DFT results

When ErISe in No. 59 is calculated with r2SCAN+rVV10, the root-mean-square displacement of Er along one axis at 0 K is 0.036 Å, the root-mean-square displacement of Se along one axis at 0 K is 0.043 Å and the root-mean-square displacement of I along one axis at 0 K is 0.047 Å.
When LaInO3 (lanthanum indate) in No. 185 is calculated with r2SCAN meta-GGA, the distance to the convex hull is 25 meV/atom, the atomization energy per atom is 5.74 eV per atom and the mass density is 6.39 g/cm³.
We ran r2SCAN meta-GGA on Ca3InP3 in No. 62 (at 300 K) and found that its phonon thermal conductivity (κph) is 2.2 W m⁻¹ K⁻¹, its isotope-pure lattice thermal conductivity (LTC) is 2.3 W m⁻¹ K⁻¹, its phonon thermal conductivity κph in grains of size 100 nm is 1.7 W m⁻¹ K⁻¹, its lattice component of thermal diffusivity is 1.4 mm²/s, its CV per unit volume is 1.59 MJ/(m³ K) and its heat-capacity-weighted phonon–phonon linewidth in per cent of frequency is 1.9.
We ran r2SCAN meta-GGA on BeCd2O3 in No. 36 and found that its elastic modulus c44 is 55.5 GPa, its elastic modulus c55 is 43.1 GPa and its elastic modulus c66 is 31.8 GPa.
We ran r2SCAN meta-GGA on AgS4ScZr in No. 74 and found that its distance to the convex hull is 0.0 meV/atom, its atomization energy per atom is 5.11 eV per atom and its mass density is 4.00 g/cm³.
We ran r2SCAN + spin-orbit coupling on electrons in BaCu2P2S6 in P-1 and found that its thermopower at 300 K for a doping level of 1e+18 cm⁻³ is -572 μV K⁻¹, its thermopower at 300 K for a doping level of 1e+19 cm⁻³ is -375 μV K⁻¹, its thermopower at 300 K for a doping level of 1e+20 cm⁻³ is -191 μV K⁻¹ and its thermopower at 300 K for a doping level of 1e+21 cm⁻³ is -57 μV K⁻¹.
When holes in Ba2CaIn2O6 in I4/mmm is calculated with HSE06 + spin-orbit coupling, the thermopower at 900 K for a doping level of 1e+18 cm⁻³ is 670 μV K⁻¹, the thermopower at 900 K for a doping level of 1e+19 cm⁻³ is 472 μV K⁻¹, the thermopower at 900 K for a doping level of 1e+20 cm⁻³ is 277 μV K⁻¹ and the thermopower at 900 K for a doping level of 1e+21 cm⁻³ is 106 μV K⁻¹.
We ran r2SCAN + spin-orbit coupling on n-type conduction in O11P2SrTa2 in No. 166 and found that its thermopower at 300 K for a doping level of 1e+18 cm⁻³ is -506 μV K⁻¹, its thermopower at 300 K for a doping level of 1e+19 cm⁻³ is -310 μV K⁻¹, its thermopower at 300 K for a doping level of 1e+20 cm⁻³ is -131 μV K⁻¹ and its thermopower at 300 K for a doping level of 1e+21 cm⁻³ is -79 μV K⁻¹.
We ran r2SCAN and r2SCAN+rVV10 on CsNdS2 in No. 194 and found that its highest longitudinal-optic (LO) polar mode frequency is 283 cm⁻¹.
We ran HSE06 + spin-orbit coupling on n-type conduction in AsIn3Se3 in No. 8 and found that its maximum PF/τ at 300 K is 1.4 ×10¹⁰ W/(m K² s), its maximum PF/τ at 600 K is 3.7 ×10¹⁰ W/(m K² s) and its maximum PF/τ at 900 K is 6.7 ×10¹⁰ W/(m K² s).
When SbTeI (antimony telluroiodide) in No. 12 (at 300 K) is calculated with r2SCAN+rVV10, the phononic part of the thermal conductivity for heat flow along the crystallographic a axis is 0.46 W m⁻¹ K⁻¹, the phonon thermal conductivity along b is 2.3 W m⁻¹ K⁻¹ and the lattice thermal conductivity along [001] is 0.58 W m⁻¹ K⁻¹.
We ran r2SCAN + spin-orbit coupling on holes in Hf2Ni2GaSb in I-42d (remark: The undoped crystal's own electrons and holes change the coefficient by 10 μV/K or more up to 10¹⁹ per cm³ at 600 K and up to 10²⁰ at 900 K, and the second set's often at heavier doping and lower temperature too. Those values, of which some even have their sign reversed, hang on the gap, and on giving electrons and holes the same relaxation time. HSE06 gives these bands a gap of 0.50 eV) and found that its thermopower at 300 K for a doping level of 1e+18 cm⁻³ is 588 μV K⁻¹, its thermopower at 300 K for a doping level of 1e+19 cm⁻³ is 394 μV K⁻¹, its thermopower at 300 K for a doping level of 1e+20 cm⁻³ is 218 μV K⁻¹ and its thermopower at 300 K for a doping level of 1e+21 cm⁻³ is 76 μV K⁻¹.